Calculated properties

compound & symmetry & system & method & remark & result & experiment \\
\hline
hollandite titanium dioxide & I4/m & - & r2SCAN+D3(BJ) & - & theoretical minimum direct band gap 3.083 eV & TiO2 (anatase, I41/amd): smallest direct gap 3.5 eV \\
NiBiTe & Pmn2_1 & - & r²SCAN & without LO-TO splitting & ω_max(Γ) 199 1/cm & - \\
Cs2LiInCl6 & Fm-3m & at 1 GPa & WC & - & theoretical energy gap 2.84 eV & - \\
Ge2Sb2O & Cmc2_1 & - & LDA & doubtful: it relaxed to a cell whose proportions differ from the given one's by over 8%; without LO-TO splitting & ω_max(Γ) 579 1/cm & - \\